Calculated properties

Within PBEsol, MnS (manganese monosulfide) (P4_2/mnm, No. 136) (at 5 GPa) is found to have a volume change of -8.835 %.
Within PET-OMAD-S (machine-learned potential), Co6SiGe3 (Cm, No. 8) (-1.2% uniaxial strain along [001]) is found to have an energy difference ΔE with respect to the unstrained lattice of 1.328 meV per atom and a tension-positive uniaxial stress of -2.973 GPa.
Cu4ZrSnS6 (Cm, No. 8) was studied in evGW0@r²SCAN, where its calculated electronic band gap equals 0.5 eV.
BaCaZn2Sn2 (Imm2) (at 2 GPa) was studied in r2SCAN, where its length of lattice vector a equals 4.589 Å, its unit-cell parameter b equals 18.09 Å, its cell length c equals 7.925 Å, its D_calc equals 5.507 g/cm3, its avg. NN distance rNN equals 2.893 Å and its shortest bond length from Ba to its first coordination sphere equals 3.467 Å.
Within MACE-MPA-0 (machine-learned potential), Ti2TaMn3 (P4/mmm, No. 123) is found to have a frequency of the lowest Γ-point optical mode (negative values denote imaginary frequencies) of 91.76 cm⁻¹.
Within TM, Ba3ScO (Pm-3m, No. 221) is found to have a volume of 34 Å³/atom.
Within PET-OMAD-S (machine-learned potential), In3As2Sb (Immm, No. 71) (+1% biaxial strain in the (001) plane) is found to have an energy difference ΔE with respect to the unstrained lattice of 1.138 meV per atom and a mean biaxial stress (tension positive) of 0.756 GPa.
Pd8SbP2 (C2/m, No. 12) was studied in PET-OMat-S (machine-learned potential), where its volume equals 16 Å³/atom.
Within LDA, C12H12Cl12 (P-1, No. 2) is found to have an electron band mass of 2.26 mₑ.
Within SevenNet-0 (machine-learned potential), Fe6Pt5Ni (Immm, No. 71) is found to have an E_form of -0.2 eV atom⁻¹.
MgAlGaHfO6 (R3) was studied in r2SCAN, where its incompressibility equals 199 GPa.
Within r2SCAN, BaAg2GeS4 (I222, No. 23) is found to have an incompressibility of 42 GPa.